First-principles data

ordered ReS1.5Se0.5 (space group Cm) by vdW-DF-cx => density of states N(E) averaged over approximately EF ± 0.2 eV 0.285 states/eV per atom
Na3Sb (space group Pmm2), uniaxial [010] strain of +1.6% by r2SCAN meta-GGA (remark: doubtful) => density of states N(E) averaged over approximately EF ± 0.2 eV 0.213 states/eV per atom, average vF 7.035 10⁵ m/s
ordered Zr0.4Ti0.6N (space group C2/m), uniaxial [001] strain of +2% by r2SCAN meta-GGA => density of states N(E) averaged over approximately EF ± 0.2 eV 0.404 states/eV per atom, E(ε) − E(0) 4.608 meV per atom, axial stress under uniaxial loading (tensile positive) 7.260 GPa
RhTe2 (space group Pnnm), uniaxial [010] strain of +1% by GGA-PBEsol (remark: doubtful: the average over energy may be far from the value at the Fermi level itself, and can even change the other way) => density of states N(E) averaged over approximately EF ± 0.2 eV 0.737 states/eV per atom
HfNbN2 (space group P4/mmm) by GGA-PBE => density of states N(E) averaged over approximately EF ± 0.2 eV 0.444 states/eV per atom, average vF 8.322 10⁵ m/s
TiOCl (space group Pmmn), +3% biaxial strain in the (001) plane by rVV10 => density of states N(E) averaged over approximately EF ± 0.2 eV 0.620 states/eV per atom, mean in-plane normal stress in the tension-positive convention 5.061 GPa
B2 CoGa, ε_biax = +3% in the (110) plane by GGA-PBEsol => density of states N(E) averaged over approximately EF ± 0.2 eV 0.611 states/eV per atom, average vF 2.767 10⁵ m/s, E(ε) − E(0) 20.61 meV per atom, mean in-plane normal stress in the tension-positive convention 8.836 GPa
CuBiTe2 (space group R-3m) by DFT-LDA => density of states N(E) averaged over approximately EF ± 0.2 eV 0.341 states/eV per atom, average vF 6.417 10⁵ m/s
PtPd2NiSi4 (space group Pm), uniaxial [010] strain of +1.5% by GGA-PBE => density of states N(E) averaged over approximately EF ± 0.2 eV 0.289 states/eV per atom, E(ε) − E(0) 0.866 meV per atom, axial stress under uniaxial loading (tensile positive) 1.487 GPa
WVS4, two-dimensional structure by GGA-PBEsol => density of states N(E) averaged over approximately EF ± 0.2 eV 0.494 states/eV per atom
Pd2Si (space group P6_3/mmc) by r2SCAN meta-GGA => density of states N(E) averaged over approximately EF ± 0.2 eV 0.419 states/eV per atom
Sc2CoSiN4 (space group P-6m2) by GGA-PBEsol => density of states N(E) averaged over approximately EF ± 0.2 eV 0.807 states/eV per atom, spin polarization P close to the Fermi level -14.48 %